DFT results

| compound | space group | system | method | remark | formation energy [eV per atom] |
|---|---|---|---|---|---|
| HfTaSi | Pnma | - | DFT (PBE) | doubtful: it includes the strain energy of another functional's geometry | -0.71 |
| Mo2 Re1 S6 | - | sheet | AM05 | doubtful: it includes the strain energy of another functional's geometry | -0.70 |
| Cr3 Mn3 Pt2 | P-6m2 | - | DFT (PBE) | doubtful: it includes the strain energy of another functional's geometry | -0.06 |
| Bi2 La3 O9 Ti1 | Cmmm | - | MACE-MPA-0 (machine-learned potential) | - | -2.34 |
| Ga1 In3 | Cmmm | - | PET-OMat-S (machine-learned potential) | - | 0.02 |
| C6 Nb1 Ta4 Ti1 | Cm | - | DFT (PBE) | - | -0.72 |
| In1 N3 Y2 | I4/mmm | - | PET-OMat-S (machine-learned potential) | - | -1.10 |
| Ge1 Si1 Ta1 Zr1 | Pm | - | RPBE | - | -0.47 |